Computed values

Crystal	Symmetry	Case	Method	Remark	Result
gas-phase reaction MoCp(allyl)(CO)2 → MoCp(allyl)(CO) + CO	-	-	PBE0-D3(BJ)	this method missed its lab check; a ground state's spin is unsure	bond dissociation enthalpy at 298 K 221.3 kJ/mol; reaction entropy at 298 K and 1 bar 161 J/(mol K)
dissociative electron capture by gaseous TiCl(OH) to form the TiCl⁻ anion and neutral OH	-	-	ωB97M-V//ωB97X-D3(BJ)	not checked against measurements	thermochemical threshold energy at 0 K 4.07 eV
silylation channel of the gas-phase RhCl(PF3)2 + Si2H6 reaction leading to Rh(SiH3)(PF3)2 + SiH3Cl	-	-	ωB97X-D3(BJ)	-	reaction entropy at 298 K and 1 bar 1.1 J/(mol K); zero-point contribution to the reaction enthalpy 1.8 kJ/mol
O vacancy with 2 added F atoms near the amorphous SiO2/amorphous InGaZnO4 interface	-	0.8 Å into the amorphous InGaZnO4 from interface 1	HSE06	one site in one model; not checked against measurements	binding energy (positive if bound) relative to 2 free F atoms (charge 0 before and after) 10.35 eV
the gas-phase dissociative electron attachment e⁻ + WF3 → WF2 + F⁻	-	-	r2SCAN-D4//ωB97X-D3(BJ)	not checked against measurements; a ground state's spin is unsure	thermochemical threshold energy at 0 K 2.46 eV
SiH2CH3 adsorbed on Si-terminated NiSi2(111)	-	-	rev-vdW-DF2	this method missed its lab check	formation energy (against CH4(g), SiH4(g) and H2(g)) -0.49 eV
Ta	Im-3m	[1-10] step on the (110) surface, unreconstructed, one layer high, from the vicinal (3 3 -2) surface with terraces 4.9 Å wide	RPBE on rescaled PBEsol geometries	such dipoles came out smaller than the few measured ones	step dipole moment per period (positive if it lowers the work function) 0.580 D
cleavage of the bond between Al and the N(CH3)2 ligand in Al(N(CH3)2)Br* yielding AlBr* and N(CH3)2* on Al-terminated γ-TiAl(110)	-	-	r2SCAN+rVV10//rev-vdW-DF2	this method puts whole depositions too far uphill; the slab's lower magnetic state isn't used	reaction energy (each species adsorbed separately) 0.48 eV
a 2-atom W cluster on bare monoclinic HfO2(-111)	-	lowest form found, unreacted with the surface	rev-vdW-DF2	the same calculation in r2SCAN+rVV10 missed its lab check; rests on an intact structure that is metastable against reacting with the surface	binding energy per atom against isolated adatoms (positive if bound) 1.87 eV; energy to detach one atom as an isolated adatom 3.75 eV; energy per atom relative to the bulk metal 4.22 eV; binding energy per atom against free atoms (positive if bound) 4.51 eV
a-Al2O3 (7.2 OH/nm²)	-	bis(tert-butylimido)bis(dimethylamido)molybdenum adsorbed on a full inhibitor layer of butylphosphonic acid (bound by BuPO3H2 + OH* → PC4H10O3* + H2O; 5.4 per nm²), less one molecule per cell,, 1.11 nm² cell	transition-state theory on r2SCAN+rVV10	not checked against measurements; crowded by its periodic images; one patch of a glass that a learned potential made; the reference layer relaxed to a lower form; the slab has a lower form; with estimated vibrations	Arrhenius activation energy of molecular desorption (250 °C) 0.80 eV; log10 of the prefactor of molecular desorption in s⁻¹ (250 °C) 19.7; log10 of the rate constant of molecular desorption in s⁻¹ (150 °C) 10.1; log10 of the rate constant of molecular desorption in s⁻¹ (250 °C) 12.0
unimolecular decomposition of IrOBr4(g) to IrBr4(g) and O(g)	-	-	r2SCAN-D4//ωB97X-D3(BJ)	not checked against measurements; a ground state's spin is unsure	bond dissociation energy at 0 K 3.49 eV
atomic bromine overlayer on the rhodium (111) surface	-	1.01 nm² cell	rev-vdW-DF2	lies above a mixture of thinner and denser layers in rev-vdW-DF2	work function (9.9 per nm²) 5.33 eV; mean Bader charge per adsorbate (9.9 per nm²) -0.19 e